| Crystal | Space group | Case | Method | Remark | Result |
|---|---|---|---|---|---|
| W2TiMoS8 | P3m1 | neutral H interstitial, 48-atom cell | r²SCAN+D3(BJ) | - | electronic DOS in a window of about ±0.4 eV centered on the Fermi energy 0.141 states/eV per atom |
| marrite (PbAgAsS$_3$) | - | iodine-for-sulfur substitution (I$_{S}$) (3-fold site), 1 of 12 replaced | DFT (r2SCAN) | doubtful | calculated largest energy gap near the Fermi level 0.778 eV |